Simulation summary

According to SCAN, ScInAl2N4 (R-3m) (at 2.5 GPa) has a volume of 10.0 Å³ per atom.
According to PBEsol, rhombohedral ordered InAs0.8Sb0.2 (R3m) has a volume of 29.4 Å³ per atom.
At the PBEsol level, Mg5ZnS2Se2Te2 (P1) shows a volume of 26.3 Å³ per atom.
At the PBEsol level, tetragonal As4BeCdSi2 (I-4) (-0.75% uniaxial strain along [001]) shows a volume of 21.1 Å³ per atom.